* Si₃Sn(100) slab (Pmma), d_slab = 4.0 Å, hydrogen termination: PET-MAD-S 1.6 (machine-learned potential) γ (relative to bulk and molecular H₂) 0.269 J m⁻²
* Ge₃Sn(112̄0) slab (P3m1), d_slab = 6.3 Å, hydrogen termination: PET-OMAD-S (machine-learned potential) γ (relative to bulk and molecular H₂) 0.329 J m⁻²